r2SCAN+rVV10 gives CaSn4Se6 (space group P1) an electron band mass of 0.67 m₀.
r²SCAN predicts that F7 Pu1 Tc1 (space group P21) has an electron band mass of 5.10 m₀.
r2SCAN+rVV10 predicts that Cl5 K1 Np1 (space group C2/c) has an electron band mass of 50.00 m₀.
r²SCAN gives Cu1 F6 Ga1 Na1 (space group P-31c) an electron band mass of 30.00 m₀.
r2SCAN+U predicts that Ca3Fe3(AsO4)4 (space group P21/c) has an electron band mass of 0.51 m₀.
r2SCAN+rVV10 predicts that Tl3Mn2PaSe6 (space group C2/m) has an electron band mass of 8.50 m₀.
r²SCAN gives F1 Ge1 O4 Pa1 (space group C2/m) an electron band mass of 39.00 m₀.
r²SCAN predicts that ScF3 (space group R-3c) has an electron band mass of 1.90 m₀.
r2SCAN+rVV10 predicts that Na3 Nd2 Se6 Tb1 (space group C2/m) has an electron band mass of 0.49 m₀.
r²SCAN gives Ge1 N2 Ra1 (space group Cmce) an electron band mass of 0.25 m₀.
r2SCAN+U predicts that Mn5 O8 (space group R-3m) has an electron band mass of 1.90 m₀.
r²SCAN gives Cd1 Np1 O6 V1 (space group C2/c) an electron band mass of 1.80 m₀.